DFT results

Crystal  Functional  Remark  Result
vertical PdS2/CdI2 heterostructure of monolayers  HSE06 with r2SCAN's spin-orbit shift  -  calculated bandgap of the bottom layer 3.116 eV; calculated bandgap of the top layer 2.214 eV
Zn3Ir on amorphous ZrO2  r2SCAN with HSE06 band edges  a learned potential made the glass; doubtful  p-SBH 4.021 eV